With r2SCAN+rVV10, we obtain for an N atom (bonded to 2 H and C, and to Si of the surface) of intact adsorbed aniline on beta-Si3N4 (0001) (clean surface) (coverage = 0.67/nm2) (remark: the surface is metastable, as it has a lower form) a shortest bond length N-H of 1.02 Å, a longest bond length N-H of 1.03 Å, a bond length N-C of 1.46 Å, a bond length N-Si (to the surface) of 1.88 Å and a height above the adsorbate-free surface's top heavy atom of 1.3 Å.